Computed values

Formula & Space group & Method & Remark & Result & expt. \\
\hline
R-Nb$_2$O$_5$ & - & r2SCAN & doubtful: it includes the strain energy of another functional's geometry & enthalpy of formation -2.93 eV/atom & Nb2O5 (phase not stated): formation enthalpy -462.96 kcal/mol (298 K) \\
SnGeO4 & F-43m & r2SCAN & without LO-TO splitting & ω$_{max}$(Γ) 1046 cm^-1 & - \\